[HISS] InO3Si (P-31m), (11-20)-oriented surface, 4.8 Å thick: theoretical band-gap energy = 4.51 eV
[DFT (PBEsol)] AlMn2Zn (P4/mmm): net magnetic moment μ = 1.15 μ_B/atom